compound; case; theory; remark; transition level above valence band (+1/0) [eV]; transition level below conduction band (+1/0) [eV]
cassiterite (tin dioxide); Mg substitutional on Sn, total magnetic moment 3 μB for q = +1 and 2 μB for q = 0; DD-r²SCAN; "the same atoms are lower as another defect; the spin is unsure"; 1.10; 2.89